## baddeleyite-type hafnium(IV) oxide, point defect S_O, charge -1, spin 1/2, on the O site with 3 Hf at a mean 2.08 Å, about C1 symmetry, nucleus: Hf with 6 O at 2.14 to 2.26 Å and 1 S at 2.39 Å, with the most spin
HSE results
remark: hardly checked against measurements for such a metal; the orbital term is left out, and may be large; the isotropic part lacks core polarization
isotropic hyperfine coupling constant of ¹⁷⁷Hf: -26.5 MHz
¹⁷⁷Hf dipolar HFC A_dip (A∥ = A_iso + 2A_dip): 6.30 MHz